With r2SCAN, we obtain for C5 Ti2 V3 in R-3m a modulus of rigidity of 217 GPa and a Young's modulus of 524 GPa.

With r2SCAN, we obtain for Sc4Ru3In in P4/mmm a modulus of rigidity of 55 GPa and a Young's modulus of 143 GPa.

With r2SCAN, we obtain for N3 W1 Y1 in R-3 a modulus of rigidity of 77 GPa and a Young's modulus of 204 GPa.

With r2SCAN, we obtain for Mg1 Nb2 O4 in Pbcn a modulus of rigidity of 110 GPa and a Young's modulus of 272 GPa.

Calculations on Li2HfNbIrPtGa2 in R3m with r2SCAN yield a modulus of rigidity of 81 GPa and a Young's modulus of 209 GPa.

With r2SCAN, we obtain for Na7BiMg2HgTeO12 in C2 a modulus of rigidity of 51 GPa and a Young's modulus of 128 GPa.

Calculations on Hf1 Te1 in P4/nmm with r²SCAN+rVV10 yield a modulus of rigidity of 37 GPa and a Young's modulus of 91 GPa.

With r²SCAN+U, we obtain for In1 O9 V3 in C2/c a modulus of rigidity of 21 GPa and a Young's modulus of 52 GPa.

Calculations on Ba4 O5 Sr1 in I4/m with r2SCAN yield a modulus of rigidity of 40 GPa and a Young's modulus of 102 GPa.

With r2SCAN, we obtain for In1 Sn5 Te4 in I4/mmm a modulus of rigidity of 15 GPa and a Young's modulus of 41 GPa.

With r2SCAN, we obtain for As1 Ga2 Hf4 Ni4 Sb1 in C2 a modulus of rigidity of 86 GPa and a Young's modulus of 215 GPa.

With r2SCAN, we obtain for KSrBi2O6 in I-42m a modulus of rigidity of 64 GPa and a Young's modulus of 163 GPa.